OH-terminated amorphous Al2O3 (7.2 OH nm⁻²), reaction Mo(C6H6)2 → Mo(C6H6)* + C6H6, 1.11 nm² surface unit cell, gas-phase pressure of 10 Pa / transition-state theory on HSE06-D3(BJ)//r2SCAN+rVV10 (remark: r2SCAN+rVV10 missed its lab check on sticking probabilities; a higher saddle may lie on the way; a lower path may exist; a structure isn't fully relaxed; an upper limit; one patch of a glass that a learned potential made; other bonds change too; the slab has a lower form) / log10 of the net rate per site in s⁻¹, ignoring competing reactions (150 °C): -9.1 / log10 of the net rate per site in s⁻¹, ignoring competing reactions (250 °C): -7.2 / log10 of the net rate per site in s⁻¹, ignoring competing reactions (350 °C): -5.9 / log10 of the net rate per site in s⁻¹, ignoring competing reactions (450 °C): -4.9
unsupported 6-cation-layer (001) slab cleaved from ferroelectric o-Hf0.5Zr0.5O2 (Pca21), c is the polar axis, cation planes alternate between Hf and Zr, top and bottom surfaces each gain 1 NH3 per cell (26 Å²), face names follow the as-cut polarization / r2SCAN+rVV10 (remark: not checked against measurements; the film left that phase as it relaxed, and what it became depends on the search) / effective coordination number in cation layer 1 (counted from the polarization's positive face): 6.0 / effective coordination number in cation layer 2 (counted from the polarization's positive face): 6.7 / effective coordination number in cation layer 3 (counted from the polarization's positive face): 6.8 / effective coordination number in cation layer 4 (counted from the polarization's positive face): 6.8 / effective coordination number in cation layer 5 (counted from the polarization's positive face): 6.7 / effective coordination number in cation layer 6 (counted from the polarization's positive face): 5.8
Zn0.67Mg0.33O (wurtzite), Ga content 12.5% of cation sites, compensating cation vacancies 6.25% of cation sites, zero stress, one Zn23Mg16Ga6O48 SQS supercell, coherent switching path through the planar layered-hexagonal structure / DFT (LDA) / spontaneous polarization (half the charge switched along c): 75.3 μC/cm²
gaseous HC3N, name: cyanoacetylene / PBE0-D3(BJ)//ωB97X-D3(BJ) (remark: not checked against measurements) / anion vertical detachment energy: 1.38 eV
amorphous WO3 with 4.1 OH per nm² (a model of tungsten's native oxide), reaction O-H* + MoO2Br2 → O-MoOBr2(OH)*, 1.46 nm² cell / optB88-vdW//r2SCAN+rVV10 (remark: r2SCAN+rVV10 missed its lab check on barriers; a lower path may exist; one patch of a glass that a learned potential made) / activation barrier (from the adsorbed state): 0.67 eV / transition-state energy (relative to the separated reactants): -0.16 eV
interstitial H in amorphous In-Ga-Zn oxide (In:Ga:Zn = 2:1:3), charge -1, as a hydroxyl whose O is bonded to Ga at 1.83 Å, Zn at 2.11 Å, In at 2.47 Å, with the next O 1.52 Å from H / DFT-r2SCAN (remark: a learned potential made the glass; this method's wavenumbers just missed their lab check) / harmonic O-H stretch wavenumber: 2713 cm-1 / O-H bond length: 1.015 Å / Bader charge of H: 0.63 e
Si(111), with one OH on each top Si atom, Cl atom (in Cl3Hf; bonded to Hf; one of 3 alike) of the adsorbed product of the step O-H* + HfCl4 → O-HfCl3* + HCl, coverage 0.87 per nm² / r2SCAN ΔSCF on r2SCAN+rVV10 geometries (remark: not checked against measurements; an idealized termination; the product may have lower forms) / core-level Cl 2p3/2 binding-energy shift (relative to Cl bonded to Hf in gaseous HfCl4): -3.15 eV / initial-state part of the Cl 2p3/2 shift (relative to Cl bonded to Hf in gaseous HfCl4): -1.92 eV / final-state (screening) part of the Cl 2p3/2 shift (relative to Cl bonded to Hf in gaseous HfCl4): -1.23 eV
rutile (001) TiO2/SiO2 SL, period of 3 + 3 cation planes, relaxed to zero stress, Amm2 symmetry, axes referred to ideal rutile with a ≤ b / DFT (LDA) (remark: not checked against measurements) / lattice constant a: 4.337 Å / lattice constant b: 4.337 Å / lattice constant c: 2.832 Å / volume per formula unit: 26.64 Å³ / largest deviation of a cell angle from 90°: 0.4 degrees
surface reaction CH4_ads → CH3_ads + H_ads on single-crystal Ni(111) / harmonic transition-state theory on RPBE//rev-vdW-DF2 / log10 of the forward rate constant in s⁻¹ (200 °C): 0.3 / log10 of the forward rate constant in s⁻¹ (300 °C): 2.1 / log10 of the forward rate constant in s⁻¹ (400 °C): 3.4 / log10 of the backward rate constant in s⁻¹ (300 °C, per site at unit coverages): 7.8 / log10 of the reaction probability per collision from the gas (300 °C): -11.2
B4 zinc oxide, complex formed by substitutional Ag on the Zn site and a vacant O site, charge +1, atom: Zn with 3 O at 1.89 to 1.91 Å, 2.3 Å from the defect / r2SCAN ΔSCF (remark: such values missed their lab check, which had only other elements) / core-level Zn 2p binding-energy shift (relative to the perfect crystal): 1.20 eV / initial-state part of the Zn 2p shift (relative to the perfect crystal): 1.63 eV / final-state (screening) part of the Zn 2p shift (relative to the perfect crystal): -0.43 eV
dissociative electron attachment to gas-phase TeOF4 yielding TeF4⁻ + O / ωB97M-V//ωB97X-D3(BJ) (remark: not checked against measurements; unsure, as CCSD(T) disagrees) / thermochemical threshold energy at 0 K: -0.44 eV
extra Rb atom in organosilicate glass (SiCOH) with CH2 as a quarter of its bridges, Fermi level in the centre of the gap / r2SCAN+rVV10 on r2SCAN geometries (remark: not checked against measurements; the glass is a bond-switching model) / most stable charge state: 1 e
dissociation of adsorbed SiN into adsorbed N and Si on the Ni-terminated δ-Ni2Si(100) surface (lattice parameters b < a < c) / rev-vdW-DF2 (remark: not checked against measurements; the surface itself rearranges) / reaction energy (each species adsorbed separately): 0.38 eV
β-Ga2O3 (space group C2/m), interstitial O, in its lowest form at each charge / DFT-r2SCAN (remark: not checked against measurements) / transition level above valence band (0/-2): 2.32 eV / pressure coefficient of the transition level's height above the valence band (0/-2): 3 meV/GPa / pressure coefficient of the transition level's depth below the conduction band (0/-2): 42 meV/GPa
tetragonal P42/nmc ZrO2 containing 12.5 substitutional Si atoms per 100 cation sites (dopants successively filling adjacent cation sheets normal to the polar phase's [100] direction), fully relaxed Zr28Si4O64 supercell / r2SCAN+rVV10 (remark: the tetragonal cell is distorted, and is tetragonal only on average) / mean Born effective charge of Si: 3.81 e / mean Born effective charge of Zr: 5.34 e / mean Born effective charge of O: -2.57 e
NH2/NH-terminated β-Si3N4(0001) (6.0 NH2 nm⁻², 6.0 NH nm⁻²), reaction N-MoF5* + NH3 → N-MoF4(NH2)* + HF (co-reactant's ligand exchange; following N-H* + MoF6 → N-MoF5* + HF; the grafted Mo is bonded to one N of the surface; one surface proton has also moved), cell cross-section 1.50 nm² parallel to the surface / ωB97M-V//r2SCAN+rVV10 (remark: not checked against measurements) / adsorption energy before reaction (negative if bound): -0.56 eV / reaction energy (from the separated reactants to the separated products): 0.55 eV / reaction energy (from the separated reactants to the separated products, at the best site found): 0.41 eV / reaction energy (from the separated reactants to the adsorbed products, before desorption): 0.05 eV / desorption energy of the gaseous product: 0.50 eV